First-principles data

1. a single Ru adatom on Cu(100) with Pd in a quarter of its top layer: r2SCAN+rVV10 (remark: the added element's arrangement is assumed) nearest Cu neighbor distance in the transition-state geometry of the most favorable hop 2.34 Å, adatom z coordinate at the saddle point of the easiest hop, with the clean surface's topmost atom at z = 0 1.82 Å, q_Bader at the saddle point of the easiest hop 0.17 e, absolute value of the Hirshfeld-projected spin moment on the adatom, easiest-hop TS 2.80 μ_B